{"formula": "Ac3In", "sg": "P63/mmc", "case": "Ba substituting for Ac, 1 in 18", "xc": "DFT-r2SCAN", "a-axis lattice constant [Å]": 7.746, "cell parameter along the c axis [Å]": 5.968, "average distance from the dopant site to its 12 nearest neighbors [Å]": 3.846, "volume change per atom [%]": 0.453}
{"formula": "TiTaSi4", "sg": "F222", "case": "Al substituting for Si (14-fold site), 1 in 24", "xc": "DFT-PBEsol", "a-axis lattice constant [Å]": 4.795, "b lattice parameter [Å]": 8.243, "cell parameter along the c axis [Å]": 8.585, "average distance from the dopant site to its 14 nearest neighbors [Å]": 2.832, "volume change per atom [%]": 0.536}
{"formula": "C1 Mo2 N1 Ti2", "sg": "I4̄m2, tetragonal", "case": "substitutional boron impurity at the nitrogen site, 1/5 substitution", "xc": "DFT-PBEsol", "a-axis lattice constant [Å]": 4.218, "cell parameter along the c axis [Å]": 8.447, "average distance from the dopant site to its 6 nearest neighbors [Å]": 2.143, "volume change per atom [%]": 1.189}
{"formula": "Co1 Ru1 Si2", "sg": "P4/mmm, tetragonal", "case": "substitutional gallium impurity at the silicon site, 1/16 substitution", "xc": "DFT-PBEsol", "a-axis lattice constant [Å]": 2.882, "cell parameter along the c axis [Å]": 5.530, "average distance from the dopant site to its 14 nearest neighbors [Å]": 2.670, "volume change per atom [%]": 0.545}
{"formula": "H1 La1 O1", "sg": "P4/nmm, tetragonal", "case": "substitutional chlorine impurity at the oxygen site, 1/8 substitution", "xc": "DFT-PBE", "a-axis lattice constant [Å]": 8.250, "cell parameter along the c axis [Å]": 5.834, "average distance from the dopant site to its 4 nearest neighbors [Å]": 2.811, "volume change per atom [%]": 5.648}
{"formula": "S3 Se1 Ti1 Zr1", "sg": "P3m1, trigonal", "case": "substitutional chlorine impurity at the sulfur site (site 2 of 3), 1/12 substitution", "xc": "r2SCAN+D3(BJ)", "a-axis lattice constant [Å]": 3.561, "cell parameter along the c axis [Å]": 11.71, "average distance from the dopant site to its 3 nearest neighbors [Å]": 2.640, "volume change per atom [%]": -0.416}
{"formula": "As1 Ga3 P1 Sb1", "sg": "P3m1, trigonal", "xc": "DFT-PBEsol", "a-axis lattice constant [Å]": 4.059, "cell parameter along the c axis [Å]": 9.969}
{"formula": "Ce2 S2 Te1", "sg": "P3̄m1, trigonal", "xc": "DFT-PBE", "a-axis lattice constant [Å]": 4.648, "cell parameter along the c axis [Å]": 7.691}